DFT results

Formula	Symmetry	System	Theory	Remark	Result
SrPbCl4	R-3m	+3% uniaxial strain along [11-20]	PET-MAD-S 1.6 (machine-learned potential)	-	strain energy 2.377 meV/atom; σ (uniaxial, tension positive) 0.888 GPa
InScSTe₂	-	nanosheet, under an in-plane biaxial strain of +2%	PET-OMat-S (machine-learned potential)	-	strain energy 5.882 meV/atom; average in-plane stress (tensile positive) 1.609 N/m
Co₂InSb (cobalt indium antimonide)	P2₁, No. 4	+1.5% uniaxial deformation along [001], cell otherwise fixed	r²SCAN	-	strain energy 1.857 meV/atom; σ (uniaxial, tension positive) 2.681 GPa
SiO2	P6222	-1.5% biaxial strain in the (0001) plane	GGA-PBEsol	-	strain energy 2.801 meV/atom; mean biaxial stress (tension positive) -2.097 GPa
GeSnBr₂I₂	R3m, No. 160	uniaxial strain ∥ [1-100]: -2.4%	rev-vdW-DF2	-	strain energy 1.790 meV/atom; σ (uniaxial, tension positive) -0.660 GPa
Ge2Si3	R3m	+2.4% biaxial strain in the (0001) plane	MACE-MPA-0 (machine-learned potential)	-	strain energy 13.22 meV/atom; mean biaxial stress (tension positive) 3.921 GPa
GeNiSi	F-43m, No. 216	+2% biaxial strain parallel to (001)	PET-MAD-S 1.6 (machine-learned potential)	-	strain energy 6.732 meV/atom; mean biaxial stress (tension positive) 3.741 GPa
Ni₂Cu₅ intermetallic	C2/m, No. 12	+1.2% biaxial strain parallel to (001)	CHGNet 0.3.0 (machine-learned potential)	-	strain energy 1.315 meV/atom; mean biaxial stress (tension positive) 1.534 GPa
SnPbS₂ (tin lead sulfide)	P4/mmm, No. 123	applied [110]–[001] shear of +4.5%	MACE-MPA-0 (machine-learned potential)	-	strain energy 2.268 meV/atom; σ_shear 0.620 GPa
wurtzite GaP	P6₃mc, No. 186	uniaxial strain ∥ [11-20]: -1.2%	rVV10	-	strain energy 1.293 meV/atom; σ (uniaxial, tension positive) -1.623 GPa
ordered Ge₀.₆₂₅Si₀.₃₇₅	R3m, No. 160	-1.5% biaxial strain parallel to (0001)	Tersoff (force field)	-	strain energy 6.114 meV/atom; mean biaxial stress (tension positive) -3.084 GPa
ordered Sn₀.₁₂₅Si₀.₈₇₅C	P3m1, No. 156	+1.6% biaxial strain parallel to (0001)	GFN1-xTB (tight binding)	-	strain energy 8.785 meV/atom; mean biaxial stress (tension positive) 7.428 GPa
layered hexagonal AlN	-	uniaxial strain ∥ [0001]: -2.4%	MACE-MPA-0+D3(BJ) (machine-learned potential)	-	strain energy 4.281 meV/atom; σ (uniaxial, tension positive) -6.063 GPa
Fe₇Co intermetallic	Im-3m, No. 229	uniaxial strain ∥ [110]: -3%	MEAM (force field)	-	strain energy 7.048 meV/atom; σ (uniaxial, tension positive) -6.112 GPa
HfMoSi	Pnma	+4.5% biaxial strain in the (001) plane	SevenNet-l3i5 (machine-learned potential)	-	strain energy 38.74 meV/atom; mean biaxial stress (tension positive) 7.587 GPa
K₅AuAs₂ (potassium gold arsenide)	P6₃/mmc, No. 194	+1.6% biaxial strain parallel to (10-10)	GGA-PBEsol	-	strain energy 1.997 meV/atom; mean biaxial stress (tension positive) 0.606 GPa
Sn5SiGe6	P3m1	+1% biaxial strain in the (11-20) plane	GGA-PBEsol	doubtful	strain energy 1.235 meV/atom
Fe₂CoAu intermetallic	P4/mmm, No. 123	-3% biaxial strain parallel to (110)	EAM (force field)	-	strain energy 25.51 meV/atom; mean biaxial stress (tension positive) -11.85 GPa
ordered AlP₀.₅As₀.₅	P3m1, No. 156	(0001) biaxial strain, ε_∥ = +3%, ε_⊥ = 0	GFN1-xTB (tight binding)	-	strain energy 18.49 meV/atom; mean biaxial stress (tension positive) 4.215 GPa
Cs₂Sn₂Br₃I₃	Pmmm, No. 47	-0.75% biaxial strain parallel to (001)	MACE-MPA-0+D3(BJ) (machine-learned potential)	-	strain energy 0.813 meV/atom; mean biaxial stress (tension positive) -0.409 GPa
TiVSi₄ (titanium vanadium silicide)	P2/c, No. 13	uniaxial strain ∥ [100]: -2%	CHGNet 0.3.0 (machine-learned potential)	-	strain energy 1.180 meV/atom; σ (uniaxial, tension positive) -1.660 GPa
AuCuSn₂ intermetallic	P-3m1, No. 164	uniaxial strain ∥ [1-100]: -1.5%	PET-MAD-S 1.6 (machine-learned potential)	-	strain energy 0.946 meV/atom; σ (uniaxial, tension positive) -0.908 GPa
ordered Ge₀.₅Si₀.₅O₂	Cmmm, No. 65	+0.5% biaxial strain parallel to (100)	PET-OMAD-S (machine-learned potential)	-	strain energy 0.917 meV/atom; mean biaxial stress (tension positive) 3.309 GPa
CuAlC₂O₆	R-3, No. 148	+1.5% biaxial strain parallel to (0001)	WC	-	strain energy 3.674 meV/atom; mean biaxial stress (tension positive) 4.303 GPa